Simulation summary

C2 adsorbed on the Mo(321) surface precovered with 18.9 × 10^14 O atoms/cm², 1.11 nm² cell | rev-vdW-DF2 (remark: the surface itself rearranges; the layer rearranges into a higher form than its reference, and a lower one may exist; an adsorbed state may be short-lived; the layer has a lower arrangement that the search missed; may include a further rebuilding of the surface) | shortest C-Mo distance (adsorbate C, surface Mo): 2.04 Å | carbon–carbon bond length in the adsorbate: 1.34 Å